With r²SCAN+SOC, we obtain for GaIr3Sc2 [P-3m1] (remark: doubtful: it includes the strain energy of another functional's geometry) an energy of formation of -0.9 eV/atom.
Calculations on a neutral missing potassium atom (V_K) in LaKSiSe4 [P21] (28-atom supercell) with DFT-r2SCAN yield a calculated widest gap near the Fermi level of 2.693 eV and a calculated gap between filled and empty levels of 0.000 eV.
With MS0, we obtain for an indium substitutional on palladium (In_Pd) (site 3 of 4) in Pd9PtNb2 [P4/mmm] (1 of 18 replaced) a density of states within about 0.4 eV of the Fermi level of 0.692 states/eV per atom.
With DFT-HSE06, we obtain for the (100) facet of perovskite CoNaF3 (thickness t = 5.6 Å) (remark: not the ground state) an electron affinity of 2.2 eV.
With TM, we obtain for a neutral missing gallium atom (V_Ga) (next to 3 As and 1 Sb) in Ga6P2AsSb3 [P3m1] (36-atom supercell) (remark: doubtful: the moment doesn't fit the electron count, so bands are partly filled on this k-mesh) a calculated gap between filled and empty levels of 0.000 eV.
With DFT-r2SCAN, we obtain for Nb4AsP3 [Pc] a lattice constant a of 9.183 Å, a lattice constant b of 4.767 Å and a lattice constant c of 6.239 Å.
Calculations on the (11-20) facet of Ga2BP3 [P3m1] (thickness t = 3.6 Å) with HISS yield a calculated smallest direct gap of 2.823 eV.
With r²SCAN+rVV10, we obtain for an oxygen substitutional on nitrogen (O_N) in NH4At [P-43m] (1 of 8 replaced) a substitution energy of 3.8 eV.
Calculations on a neutral missing tantalum atom (V_Ta) (9-fold site) in ditantalum silicide (Ta2Si) [Pnma] (Si-rich environment, 24 atoms per supercell) with OFR2 (remark: doubtful: it includes the strain energy of another functional's geometry) yield a defect formation energy of 2.7 eV.
Calculations on Ga6PNAs3Sb [Pm] with AM05 yield a calculated band gap of 0.0 eV.
With DFT-PBEsol, we obtain for HfV3Bi2 [Cmcm] a density of states within about 0.4 eV of the Fermi level of 0.725 states/eV per atom, a spin polarisation near the Fermi level of -17.53 % and a largest spin moment on one atom of 0.532 μB.
With DFT-HSE06, we obtain for a (10-10)-oriented film of Sn2Ga3RhY3 (roughly 12 angstroms thick, using the ordered phase's crystallographic axes) a calculated band gap of 0.0 eV.